First-principles data

Formula & Method & Remark & Result \\
\hline
interface of InP with Al$_{0.375}$In$_{0.625}$As, coherently strained to (110)-oriented InP & HSE06 + spin-orbit coupling & - & conduction-band offset (Al0.375In0.625As minus InP) 0.075 eV; valence-band offset (InP minus Al0.375In0.625As) -0.297 eV; theoretical band gap of InP 1.384 eV; theoretical band gap of Al0.375In0.625As 1.162 eV \\
interface of β-Ga$_{1.25}$Al$_{0.75}$O$_{3}$ with β-AlGaO$_{3}$, coherently strained to ($\bar{2}$01)-oriented β-Ga$_{2}$O$_{3}$ & a dielectric-dependent hybrid + spin-orbit coupling & - & conduction-band offset (β-AlGaO3 minus β-Ga1.25Al0.75O3) 0.260 eV; theoretical band gap of β-Ga1.25Al0.75O3 5.731 eV; theoretical band gap of β-AlGaO$_{3}$ 6.054 eV \\
In0.6875Al0.3125As0.5625Sb0.4375/In0.4375Al0.5625As0.5625Sb0.4375 on InAs(001) & HSE06 + spin-orbit coupling & - & conduction-band offset (In$_{0.4375}$Al$_{0.5625}$As$_{0.5625}$Sb$_{0.4375}$ minus In$_{0.6875}$Al$_{0.3125}$As$_{0.5625}$Sb$_{0.4375}$) 0.298 eV; valence-band offset (In$_{0.6875}$Al$_{0.3125}$As$_{0.5625}$Sb$_{0.4375}$ minus In$_{0.4375}$Al$_{0.5625}$As$_{0.5625}$Sb$_{0.4375}$) 0.177 eV; theoretical band gap of In$_{0.6875}$Al$_{0.3125}$As$_{0.5625}$Sb$_{0.4375}$ 0.643 eV; theoretical band gap of In$_{0.4375}$Al$_{0.5625}$As$_{0.5625}$Sb$_{0.4375}$ 1.119 eV \\
interface of Ga$_{0.125}$Al$_{0.875}$Sb with Al$_{0.625}$In$_{0.375}$Sb, coherently strained to (001)-oriented GaSb & HSE06 + spin-orbit coupling & - & conduction-band offset (Al0.625In0.375Sb minus Ga0.125Al0.875Sb) 0.008 eV; valence-band offset (Ga0.125Al0.875Sb minus Al0.625In0.375Sb) -0.222 eV; theoretical band gap of Ga0.125Al0.875Sb 1.394 eV; theoretical band gap of Al0.625In0.375Sb 1.180 eV \\
interface of InP with Ga$_{0.625}$In$_{0.375}$As, coherently strained to (001)-oriented InP & HSE06 + spin-orbit coupling & - & conduction-band offset (Ga0.625In0.375As minus InP) -0.298 eV; valence-band offset (InP minus Ga0.625In0.375As) -0.484 eV; theoretical band gap of InP 1.384 eV; theoretical band gap of Ga0.625In0.375As 0.602 eV \\
interface of AlSb0.3125P0.6875 with Ga0.5Al0.5As, coherently strained to (001)-oriented Ga0.5Al0.5As & HSE06 + spin-orbit coupling & - & conduction-band offset (Ga0.5Al0.5As minus AlSb0.3125P0.6875) 0.399 eV; valence-band offset (AlSb0.3125P0.6875 minus Ga0.5Al0.5As) 0.116 eV; theoretical band gap of AlSb0.3125P0.6875 1.440 eV; theoretical band gap of Ga0.5Al0.5As 1.955 eV \\
interface of Al$_{0.375}$In$_{0.625}$P with Al$_{0.6875}$Ga$_{0.3125}$As$_{0.5625}$P$_{0.4375}$, coherently strained to (001)-oriented GaAs & HSE06 + spin-orbit coupling & - & conduction-band offset (Al0.6875Ga0.3125As0.5625P0.4375 minus Al0.375In0.625P) -0.181 eV; valence-band offset (Al0.375In0.625P minus Al0.6875Ga0.3125As0.5625P0.4375) -0.116 eV; theoretical band gap of Al0.375In0.625P 2.185 eV; theoretical band gap of Al$_{0.6875}$Ga$_{0.3125}$As$_{0.5625}$P$_{0.4375}$ 1.888 eV \\
interface of GaSb$_{0.5625}$As$_{0.4375}$ with Al$_{0.125}$Ga$_{0.875}$As$_{0.1875}$Sb$_{0.8125}$, coherently strained to (001)-oriented InP & HSE06 + spin-orbit coupling & - & conduction-band offset (Al0.125Ga0.875As0.1875Sb0.8125 minus GaSb0.5625As0.4375) 0.289 eV; valence-band offset (GaSb0.5625As0.4375 minus Al0.125Ga0.875As0.1875Sb0.8125) -0.178 eV; theoretical band gap of GaSb0.5625As0.4375 0.693 eV; theoretical band gap of Al$_{0.125}$Ga$_{0.875}$As$_{0.1875}$Sb$_{0.8125}$ 0.803 eV \\
interface of InAs with In$_{0.0625}$Al$_{0.625}$Ga$_{0.3125}$Sb, coherently strained to (001)-oriented GaSb & HSE06 + spin-orbit coupling & - & conduction-band offset (In$_{0.0625}$Al$_{0.625}$Ga$_{0.3125}$Sb minus InAs) 1.393 eV; valence-band offset (InAs minus In$_{0.0625}$Al$_{0.625}$Ga$_{0.3125}$Sb) -0.380 eV; theoretical band gap of InAs 0.263 eV; theoretical band gap of In$_{0.0625}$Al$_{0.625}$Ga$_{0.3125}$Sb 1.276 eV \\
interface of BaTiO$_{3}$ with SrZrO$_{3}$, coherently strained to (001)-oriented SrZrO$_{3}$ & a dielectric-dependent hybrid + spin-orbit coupling & this method failed a lab check: barrier for electrons & conduction-band offset (SrZrO$_{3}$ minus BaTiO$_{3}$) 1.953 eV \\
interface of PbSnO$_{3}$ with LaY$_{0.5}$Ga$_{0.5}$O$_{3}$, coherently strained to (001)-oriented PbSnO$_{3}$ & a dielectric-dependent hybrid + spin-orbit coupling & this method failed a lab check: barrier for electrons & conduction-band offset (LaY0.5Ga0.5O3 minus PbSnO3) 2.945 eV \\
interface of Ga$_{0.5625}$In$_{0.4375}$P with GaAs, coherently strained to (001)-oriented GaAs & HSE06 + spin-orbit coupling & - & conduction-band offset (GaAs minus Ga0.5625In0.4375P) -0.192 eV; valence-band offset (Ga0.5625In0.4375P minus GaAs) -0.459 eV; theoretical band gap of Ga0.5625In0.4375P 1.955 eV; theoretical band gap of GaAs 1.304 eV \\